DFT results

Calculations on a single W_Si substitutional defect in the first atomic layer of C54-TiSi2(131) with mixed Si/Ti termination (unit cell with a < b < c) with r2SCAN+rVV10 on rescaled rev-vdW-DF2 geometries (remark: the same calculation in rev-vdW-DF2 missed its lab check on pure metals) yield a substitutional formation energy E_form (W supplied by solid tungsten, Si removed to solid silicon) of 2.39 eV and an E_segr from a like site at 4.6 Å depth to this site (negative if exothermic) of 0.29 eV.